r2SCAN+rVV10 on rev-vdW-DF2 geometries gives an ordered monolayer of the thiol C6H6S (R-SH → RS* + ½ H2, R = phenyl) on bare Ir(111) (3.93 molecules per nm², 2 per cell) (remark: this kind of calculation missed its lab check; such changes were mostly too negative) a work-function modification Δϕ due to the coating of -1.87 eV. r2SCAN+rVV10 on rev-vdW-DF2 geometries predicts that an ordered monolayer of the carboxylic acid C13H26O2 (R-COOH → RCOO* + ½ H2, R = dodecyl) on unmodified NiAl (110) surface (3.46 molecules per nm², 2 per cell) (remark: this kind of calculation missed its lab check; such changes were mostly too negative) has a work-function modification Δϕ due to the coating of -1.71 eV. rev-vdW-DF2 gives an ordered monolayer of the phosphonic acid C18H39O3P (R-PO(OH)2 → RPO3H* + H*, R = octadecyl, H* on a surface anion) on bare AlN(10-10) (4.32 molecules per nm², 2 per cell) (remark: this kind of calculation missed its lab check; such changes were mostly too negative; protons moved, so the layer isn't quite the equation's product; the molecules pull a cation off the surface, and may etch it) a ΔWF upon coating (vacuum-level offset, band bending not included) of -1.20 eV. optB88-vdW on rev-vdW-DF2 geometries predicts that an ordered monolayer of the thiol C6HF5S (R-SH → RS* + H*, R = pentafluorophenyl, H* on a surface anion) on pristine (110) surface of rutile TiO$_2$ (3.49 molecules per nm², 2 per cell) (remark: this kind of calculation missed its lab check; sensitive to the slab's thickness; such changes were mostly too negative; not every molecule is bonded to the surface; protons moved, so the layer isn't quite the equation's product) has a ΔWF upon coating (vacuum-level offset, band bending not included) of 0.70 eV. rev-vdW-DF2 gives an ordered monolayer of the thiol C2H6S (R-SH → RS* + H*, R = ethyl, H* on a surface anion) on pristine (10$\bar{1}$0) surface of wurtzite ZnO (4.47 molecules per nm², 3 per cell) (remark: this kind of calculation missed its lab check; such changes were mostly too negative) a ΔWF upon coating (vacuum-level offset, band bending not included) of -0.84 eV. rev-vdW-DF2 predicts that an ordered monolayer of the carboxylic acid C7H5F9O2 (R-COOH → RCOO* + H*, R = 1H,1H,2H,2H-perfluorohexyl, H* on a surface anion) on bare GaN(10-10) (3.04 molecules per nm², 1 per cell) (remark: this kind of calculation missed its lab check; such changes were mostly too negative) has a ΔWF upon coating (vacuum-level offset, band bending not included) of 0.05 eV. optB88-vdW on rev-vdW-DF2 geometries predicts that an ordered monolayer of the alkyne C20H38 (C-H* + R-C≡CH → C-CH=CHR*, R = octadecyl) on H-terminated diamond(111), with one H on each top C atom (3.65 molecules per nm², 1 per cell) (remark: this kind of calculation missed its lab check; such changes were mostly too negative) has a ΔWF upon coating (vacuum-level offset, band bending not included) of -0.45 eV. r2SCAN+rVV10 on rev-vdW-DF2 geometries predicts that an ordered monolayer of the carboxylic acid C12H24O2 (R-COOH → RCOO* + H*, R = undecyl, H* on a surface anion) on pristine α-Al$_2$O$_3$(0001) (2.56 molecules per nm², 1 per cell) (remark: this kind of calculation missed its lab check; such changes were mostly too negative) has a ΔWF upon coating (vacuum-level offset, band bending not included) of -0.89 eV. rev-vdW-DF2 predicts that an ordered monolayer of the aminosilane C14H16F17NSi (O-H* + R-SiMe2(NMe2) → O-SiMe2R* + HNMe2, R = 1H,1H,2H,2H-perfluorodecyl) on monoclinic HfO$_2$(001) hydroxylated to 7.6 bridging OH nm⁻² (2.53 molecules per nm², 2 per cell) (remark: this kind of calculation missed its lab check; such changes were mostly too negative) has a ΔWF upon coating (vacuum-level offset, band bending not included) of 0.48 eV. optB88-vdW on rev-vdW-DF2 geometries gives an ordered monolayer of the amine C8H19N (R-NH2 → RNH2*, R = octyl) on bare Cu(110) (5.58 molecules per nm², 1 per cell) (remark: this kind of calculation missed its lab check; such changes were mostly too negative; noisy by about 0.05 eV; a thicker slab binds a little more weakly) a work-function modification Δϕ due to the coating of -2.64 eV. optB88-vdW on rev-vdW-DF2 geometries gives an ordered monolayer of C6H6O (R-OH → RO* + ½ H2, R = phenyl) on bare W(110) (4.72 molecules per nm², 2 per cell) (remark: this kind of calculation missed its lab check; such changes were mostly too negative; noisy by about 0.05 eV; a ring has leant over, and binds through its carbons) a work-function modification Δϕ due to the coating of -1.17 eV. BEEF-vdW on rev-vdW-DF2 geometries gives an ordered monolayer of the phosphonic acid C10H6F17O3P (R-PO(OH)2 → RPO3H* + ½ H2, R = 1H,1H,2H,2H-perfluorodecyl) on bare (0001)-oriented titanium surface (2.69 molecules per nm², 1 per cell) (remark: this kind of calculation missed its lab check; r2SCAN+rVV10's magnetism here may be an artefact; such changes were mostly too negative; a packing that reacted further is lower, so the layer may not last; without spin, though the layer may be magnetic) a work-function modification Δϕ due to the coating of -0.83 eV. optB88-vdW on rev-vdW-DF2 geometries gives an ordered monolayer of the phosphonic acid C4H11O3P (R-PO(OH)2 → RPO3* + H2, R = butyl) on unmodified RuAl (110) surface (3.99 molecules per nm², 1 per cell) (remark: this kind of calculation missed its lab check; r2SCAN+rVV10's magnetism here may be an artefact; such changes were mostly too negative; noisy by about 0.05 eV) a work-function modification Δϕ due to the coating of -1.31 eV. r2SCAN+rVV10 on rev-vdW-DF2 geometries predicts that an ordered monolayer of the silanetriol C6H8O3Si (O-H* + R-Si(OH)3 → O-Si(OH)2R* + H2O, R = phenyl) on 4H-SiC(0001) surface with 1 ML OH (one per outermost Si atom) (4.07 molecules per nm², 2 per cell) (remark: this kind of calculation missed its lab check; on the hexagonally stacked one of this polytype's two terraces; such changes were mostly too negative; the silanes aren't cross-linked; the uncoated slab has two close forms, which differ in work function) has a ΔWF upon coating (vacuum-level offset, band bending not included) of -0.07 eV. BEEF-vdW on rev-vdW-DF2 geometries predicts that an ordered monolayer of the phosphonic acid C12H27O3P (R-PO(OH)2 → RPO3H* + H*, R = dodecyl, H* on a surface anion) on pristine (110) surface of rutile GeO$_2$ (3.74 molecules per nm², 2 per cell) (remark: this kind of calculation missed its lab check; sensitive to the slab's thickness; such changes were mostly too negative) has a ΔWF upon coating (vacuum-level offset, band bending not included) of -2.01 eV. r2SCAN+rVV10 on rev-vdW-DF2 geometries gives an ordered monolayer of the sulfonic acid C10H5F17O3S (R-SO3H → RSO3* + ½ H2, R = 1H,1H,2H,2H-perfluorodecyl) on bare Ta(110) (2.61 molecules per nm², 1 per cell) (remark: this kind of calculation missed its lab check; such changes were mostly too negative) a work-function modification Δϕ due to the coating of -1.92 eV.